Simulation summary

MgMo₄AlC₂ (P6̄m2) was studied in r²SCAN, where its ρph(300 K) in the ab plane equals 15.01 μΩ-cm, its phonon resistivity ρph parallel to c at T = 300 K equals 51.58 μΩ-cm, its electron-phonon coupling constant λ equals 0.373 and its 300 K electron mean free path equals 6.478 nm.